[LDA] CuIn2SnBi [P3m1]: D(E) averaged from about 0.2 eV below to about 0.2 eV above EF = 0.541 states/eV per atom
[HSE06] ordered Hg0.2Zn0.8S0.2Se0.8 [R3m], +0.5% biaxial strain in the (10-10) plane (remark: without LO-TO splitting): ω_max(Γ) = 312 cm⁻¹
[PBEsol+DMFT] InMn2C2 [Cmmm] (remark: not the ground state): maximum PM-phase persistent d-shell moment = 2.646 μB, max. d-shell μ_inst = 3.080 μB
[SCAN] Tl2MgSiSe4 [I-42m], -1% biaxial strain in the (001) plane: strain-induced change in total energy = 1.131 meV per atom, average in-plane stress (tensile positive) = -0.628 GPa